Simulation summary

According to r²SCAN, sodium yttrium fluoride in #125 has a total magnetic moment per atom of 0.00 Bohr magnetons per atom. At the r²SCAN level, NdEuNi3As4 in P4mm (remark: 4f moments left out) shows a total magnetic moment per atom of 0.00 Bohr magnetons per atom. At the r2SCAN+rVV10 level, LaPt3S4 in #47 shows a total magnetic moment per atom of 0.00 Bohr magnetons per atom. According to r²SCAN, scheelite-type lithium scandium tetrafluoride has a total magnetic moment per atom of 0.00 Bohr magnetons per atom. According to r2SCAN+rVV10, AcAs4CsRh4 in #123 has a total magnetic moment per atom of 0.00 Bohr magnetons per atom. According to r²SCAN, γ′-Ni3Al in Pm-3m has a total magnetic moment per atom of 0.23 Bohr magnetons per atom. Experiment gives it a saturation moment per atom of 0.0575 μB (L12). According to r2SCAN+rVV10, ITeZr in #31 has a total magnetic moment per atom of 0.02 Bohr magnetons per atom. According to r2SCAN+rVV10, TaSeS in R3m (remark: the magnetic order is undecided) has a total magnetic moment per atom of 0.24 Bohr magnetons per atom. According to r2SCAN+rVV10, titanyl bromide in #44 has a total magnetic moment per atom of 0.00 Bohr magnetons per atom. According to r²SCAN, AcB2Ru2 in #70 has a total magnetic moment per atom of 0.00 Bohr magnetons per atom. According to r²SCAN, Cu2AlRhO4 in R-3m has a total magnetic moment per atom of 0.00 Bohr magnetons per atom. At the r²SCAN level, GaScTe3 in #193 shows a total magnetic moment per atom of 0.00 Bohr magnetons per atom. According to GGA-PBE, BaSn2 in #164 has a total magnetic moment per atom of 0.00 Bohr magnetons per atom. At the GGA-PBE level, BrN2O4Pa3 in #166 shows a total magnetic moment per atom of 0.00 Bohr magnetons per atom. At the r2SCANh level, sulvanite-type Cu3NbTe4 shows a total magnetic moment per atom of 0.00 Bohr magnetons per atom. At the r2SCAN+U level, CoAlO3 in R-3 shows a total magnetic moment per atom of 0.00 Bohr magnetons per atom.